We ran PBEsol ΔSCF on r2SCAN+rVV10 geometries on an N atom (in a molecule with no bond to the surface; bonded to H, C and Si; accepting an H bond from O, donating an H bond to O; one of 2 alike) of intact adsorbed SiH2(NHtBu)2 on low-cristobalite SiO<sub>2</sub> (101) facet terminated by single silanols at 4.9/nm² (areal coverage of 0.61 per square nanometer) (remark: its lab check passed, but had no case like this) and found that its N 1s binding energy (referenced to the vacuum level of the adsorbate-free surface, calibrated to one measured line) is 404.24 eV.
When a surface N atom (bonded to 2 Si, and to Zn of the adsorbate; 0.2 Å below the adsorbate-free surface's top heavy atom; N-Si 1.63 to 1.74 Å, N-adsorbate Zn 2.17 Å) beside reacted ZnEt2 (split into C2H5Zn (on N and Si) and C2H5 (on Si)) on bare β-Si3N4(0001) (coverage 0.67 per nm²) is calculated with HSE06 ΔSCF on r2SCAN+rVV10 geometries (remark: its lab check passed, but had no case like this; the surface is metastable, as it has a lower form; other products may be lower), the N 1s binding energy (referenced to the vacuum level of the adsorbate-free surface, calibrated to one measured line) is 402.87 eV and the nitrogen 1s core-electron binding energy shift (ΔCEBE) from the same level in the substrate is 0.21 eV.